{"formula": "Pd diffusion along the Σ11 [11̄0] symmetric tilt boundary with a (113) boundary plane in fcc Ir", "xc": "GGA-PBEsol", "remark": "the same calculation in r2SCAN missed its lab check", "migration barrier of the pair of substitutional Pd and a vacancy on Ir sites (along [1-10]) [eV]": 1.44, "migration barrier of the pair of substitutional Pd and a vacancy on Ir sites (along [33-2]) [eV]": 2.61}